[DD-r²SCAN] m-hafnium oxide, Ti_i, spin-polarized, total moment 0 μB at charge state +2 and 1 μB at charge state +1 (remark: the spin is unsure; a lower electronic state was found; such values missed their lab check): full width at half maximum of the emission band at 0 K for electron capture at charge +2 = 0.50 eV
[HISS] wurtzite GaN in P63mc, Cu on Ga's site, net spin 2 μB at charge 0 and 1 μB at charge -1 (remark: such values missed their lab check): full width at half maximum of the emission band at 0 K for electron capture at charge 0 = 0.42 eV